transition-state theory on r2SCAN+rVV10 run on non-crystalline SiO2 with 4.1 surface OH groups per square nanometer, reaction O-[C6H15Si]* + HfCl4 → O-HfCl3* + [C6H15Si]Cl at a full inhibitor layer of butyl(dimethylamino)dimethylsilane (bound by SiMe2(nBu)(NMe2) + H* → SiC6H15* + C2H7N; 2.1 per nm²), less one molecule per cell,, 1.45 nm² cell, gas at 10 Pa (remark: not checked against measurements; one patch of a glass that a learned potential made; the slab has a lower form; with estimated vibrations) finished: log10 of the prefactor of the reaction from the adsorbed state in s⁻¹ (250 °C) = 13.1, log10 of the rate constant of the reaction from the adsorbed state in s⁻¹ (250 °C) = -2.2